First-principles data

## Cl at the Σ3 (111)[1-10] symmetric tilt grain boundary in bcc W, interstitial, 2.87 solute atoms per nm²
LAK + Landauer transport results
remark: the same calculation in r2SCAN missed its lab check on pure metals' clean boundaries; the solute changed the boundary's structure; the functionals differ widely on the added resistance; may not be converged; the boundary changed form in its last relaxation
specific resistance added to the clean boundary's: -0.33 fΩ m²
specific resistance: 1.35 fΩ m²
mean electron reflection probability: 49.8 %
Landauer conductance per area: 0.3697 ×10¹⁵ S/m²

## Co_Al substitution at the Σ5 (310)[001] STGB in Cu3Au-type Al3Sc, 1.89 solute atoms per nm²
LAK + Landauer transport results
remark: the same calculation in r2SCAN missed its lab check on pure metals' clean boundaries; may not be converged
specific resistance added to the clean boundary's: 0.090 fΩ m²
specific resistance: 1.90 fΩ m²
mean electron reflection probability: 52.3 %
Landauer conductance per area: 0.2751 ×10¹⁵ S/m²

## Co replacing Ti at the (131) twin boundary of C54-type TiSi2, 2.74 solute atoms per nm², with a the shortest axis and c the longest
r²SCAN + Landauer transport results
remark: this method missed its lab check on pure metals' clean boundaries; may not be converged
specific resistance added to the clean boundary's: 0.19 fΩ m²
specific resistance: 2.13 fΩ m²
mean electron reflection probability: 57.0 %
Landauer conductance per area: 0.2679 ×10¹⁵ S/m²

## symmetric Σ7 (321)[-111] tilt grain boundary in RuAl (CsCl structure) decorated with W on Al sites, 3.0 solute atoms per nm²
PBEsol + Landauer transport results
remark: the same calculation in r2SCAN missed its lab check on pure metals' clean boundaries; the solute hardly binds there; the solute's site lies off the boundary plane; may not be converged
specific resistance added to the clean boundary's: 0.71 fΩ m²
specific resistance: 1.78 fΩ m²
mean electron reflection probability: 70.9 %
Landauer conductance per area: 0.3987 ×10¹⁵ S/m²

## H at the Σ9 (221)[1-10] symmetric tilt grain boundary in fcc Ir, interstitial, 4.51 solute atoms per nm²
r²SCAN + Landauer transport results
remark: this method missed its lab check on pure metals' clean boundaries; may not be converged
specific resistance added to the clean boundary's: 0.052 fΩ m²
specific resistance: 0.686 fΩ m²
mean electron reflection probability: 57.3 %
Landauer conductance per area: 0.8354 ×10¹⁵ S/m²

## substitutional Ag on the Al sublattice at the (211) twin boundary of θ-CuAl2, 1.36 solute atoms per nm²
PBEsol + Landauer transport results
remark: the same calculation in r2SCAN missed its lab check on pure metals' clean boundaries; may include another fault beside the boundary; may not be converged
specific resistance added to the clean boundary's: 0.124 fΩ m²
specific resistance: 0.991 fΩ m²
mean electron reflection probability: 49.4 %
Landauer conductance per area: 0.4989 ×10¹⁵ S/m²

## substitutional Mn (Si site) at the (111) twin boundary of NiSi in the MnP structure, 2.63 solute atoms per nm²
PBEsol + Landauer transport results
remark: the same calculation in r2SCAN missed its lab check on pure metals' clean boundaries; the solute hardly binds there; the solute's site lies off the boundary plane; the solute changed the boundary's structure; what a magnetic solute adds depends strongly on the functional; may not be converged
specific resistance added to the clean boundary's: 0.29 fΩ m²
specific resistance: 1.76 fΩ m²
mean electron reflection probability: 52.2 %
Landauer conductance per area: 0.2965 ×10¹⁵ S/m²

## Ni at the Σ3 (112)[1-10] symmetric tilt grain boundary in fcc Rh, substituting for Rh, 2.83 solute atoms per nm²
PBEsol + Landauer transport results
remark: the same calculation in r2SCAN missed its lab check on pure metals' clean boundaries; the functionals differ widely on the added resistance; what a magnetic solute adds depends strongly on the functional; the functionals differ on the solute's moment; may not be converged; its magnetic state is unsure
specific resistance added to the clean boundary's: 0.026 fΩ m²
specific resistance: 0.411 fΩ m²
mean electron reflection probability: 48.6 %
Landauer conductance per area: 1.182 ×10¹⁵ S/m²

## Mn substituting for Al at the Σ9 (221)[1-10] symmetric tilt grain boundary in CsCl-type NiAl, 4.06 solute atoms per nm²
r²SCAN + Landauer transport results
remark: this method missed its lab check on pure metals' clean boundaries; a lower structure may exist; the functionals differ widely on the added resistance; what a magnetic solute adds depends strongly on the functional; may not be converged
specific resistance added to the clean boundary's: 0.080 fΩ m²
specific resistance: 1.19 fΩ m²
mean electron reflection probability: 55.8 %
Landauer conductance per area: 0.4685 ×10¹⁵ S/m²

## O at the Σ5(001) twist GB in fcc Al, interstitial, 1.25 solute atoms per nm²
r²SCAN + Landauer transport results
remark: this method missed its lab check on pure metals' clean boundaries; the solute changed the boundary's structure; may not be converged
specific resistance added to the clean boundary's: 0.044 fΩ m²
specific resistance: 0.325 fΩ m²
mean electron reflection probability: 32.3 %
Landauer conductance per area: 0.9922 ×10¹⁵ S/m²

## B substituting for Si at the Σ9 (221)[1-10] symmetric tilt grain boundary in fluorite CoSi2, 2.36 solute atoms per nm²
PBEsol + Landauer transport results
remark: the same calculation in r2SCAN missed its lab check on pure metals' clean boundaries; may not be converged
specific resistance added to the clean boundary's: -0.050 fΩ m²
specific resistance: 1.85 fΩ m²
mean electron reflection probability: 60.2 %
Landauer conductance per area: 0.3261 ×10¹⁵ S/m²

## Sc at the Σ5 (001) twist grain boundary in fcc Cu, substituting for Cu, 1.56 solute atoms per nm²
PBEsol + Landauer transport results
remark: the same calculation in r2SCAN missed its lab check on pure metals' clean boundaries; may not be converged
specific resistance added to the clean boundary's: 0.151 fΩ m²
specific resistance: 0.312 fΩ m²
mean electron reflection probability: 25.7 %
Landauer conductance per area: 0.8245 ×10¹⁵ S/m²